Calculated properties

c-silicon, Sb_Si, minimum-energy configuration at every charge state by HSE06 → relaxation volume (charge +1, Fermi level at the valence band top) 11.7 Å³, relaxation volume (charge +1, Fermi level at the conduction band bottom) 8.8 Å³, slope of the formation energy with tensile biaxial strain in the (001) plane (charge +1, Fermi level at the valence band top) -90 meV/%, slope of the formation energy with tensile strain under uniaxial stress along [110] (charge +1, Fermi level at the valence band top) -42 meV/%
monoclinic HfO2 (P21/c), Si on Hf's site next to a vacancy of O, in its lowest form at each charge by HSE06 (remark: not checked against measurements) → relaxation volume (charge -1, Fermi level at the valence band top) 3.1 Å³, relaxation volume (charge -1, Fermi level at the conduction band bottom) 3.1 Å³